Calculated properties

Task: estimate the DD-RSH-CAM result for F-site Si (SiF) in rutile MgF2 (P42/mnm) (remark: the host's gap may be too wide).
Answer: (+1/0) charge transition level above the VBM 10.54 eV, (+1/0) charge transition level below the CBM 3.67 eV, (0/−1) charge transition level above the VBM 11.27 eV, (0/−1) charge transition level below the CBM 2.93 eV, (−1/−2) charge transition level above the VBM 11.95 eV and (−1/−2) charge transition level below the CBM 2.26 eV

Q: What does r2SCAN with HSE06 band edges give for Cu-site Sn (SnCu) in cuprite (Cu2O) (remark: spin-orbit coupling matters here, and is left out; a charge may not be stable; the carriers probably lie mostly on the host's atoms)?
A: The (0/−1) charge transition level above the VBM is 1.93 eV and the (0/−1) charge transition level below the CBM is 0.10 eV.

Task: estimate the r2SCAN with HSE06 band edges result for Pt in an interstitial position (Pt_i) in 4H-SiC (P63mc) (remark: a lower state may be missing; spin-orbit coupling matters here, and is left out; less sure for a partly filled d or f shell; the host's gap may be too narrow).
Answer: (+2/+1) charge transition level above the VBM 0.82 eV, (+2/+1) charge transition level below the CBM 2.32 eV, (+1/0) charge transition level above the VBM 1.16 eV and (+1/0) charge transition level below the CBM 1.98 eV

Task: estimate the rev-vdW-DF2 result for O-substitutional C in freestanding ML BiOCl (remark: one charge is never the lowest in HSE06 (negative U); such values missed their lab check).
Answer: (+2/+1) charge transition level above the VBM 2.05 eV, (+2/+1) charge transition level below the CBM 0.70 eV, ε(+2/+1) vs. vacuum -5.61 eV, (+1/0) charge transition level above the VBM 1.63 eV, (+1/0) charge transition level below the CBM 1.12 eV and ε(+1/0) vs. vacuum -6.03 eV

Q: What does DD-RSH-CAM give for Cr on In's site in zinc-blende InAs (F-43m) (remark: spin-orbit coupling matters here, and is left out; less sure for a partly filled d or f shell; this method missed its lab check)?
A: The (0/−1) charge transition level above the VBM is 0.31 eV and the (0/−1) charge transition level below the CBM is 0.22 eV.

Q: What does DD-RSH-CAM give for Ta in an interstitial position (Ta_i) in tetragonal ordered Ge0.25Si0.75 (P-4m2) (ordered alloy) (remark: a lower state may be missing; spin-orbit coupling matters here, and is left out; less sure for a partly filled d or f shell; a charge may not be stable; this method missed its lab check)?
A: The (+2/+1) charge transition level above the VBM is 0.20 eV and the (+2/+1) charge transition level below the CBM is 0.70 eV.

Q: What does r2SCAN with HSE06 band edges give for Al-site Mo (MoAl) in yttrium aluminum garnet (Y3Al5O12) (site 16a, first coordination shell 6 × O, average site–O distance 1.92 Å) (remark: less sure for a partly filled d or f shell; the host's gap may be too narrow)?
A: The (+2/+1) charge transition level above the VBM is 2.68 eV, the (+2/+1) charge transition level below the CBM is 3.57 eV, the (+1/0) charge transition level above the VBM is 3.63 eV and the (+1/0) charge transition level below the CBM is 2.62 eV.

Task: estimate the r2SCAN with HSE06 band edges result for K on Bi's site in Aurivillius-phase SrBi2Ta2O9 (Cmc21) (remark: the carriers may be the host's own; a charge may not be stable; the host's gap is unsure; the carriers probably lie mostly on the host's atoms).
Answer: (+3/+2) charge transition level above the VBM 0.69 eV and (+3/+2) charge transition level below the CBM 3.07 eV